First-principles data

Ba2NiTe4O10Cl2 (#2), at 300 K
functional: r²SCAN+U
third-order anharmonic force in classically sampled thermal configurations as a percent of the harmonic force: 16
Γ_4ph as a percentage of Γ_total for heat-carrying phonons: 9
coherence contribution to lattice thermal conductivity in percent: 17

Cu3AsS4 (P-43m), at 300 K
functional: DFT-r2SCAN
third-order anharmonic force in classically sampled thermal configurations as a percent of the harmonic force: 25
Γ_4ph as a percentage of Γ_total for heat-carrying phonons: 14
coherence contribution to lattice thermal conductivity in percent: 4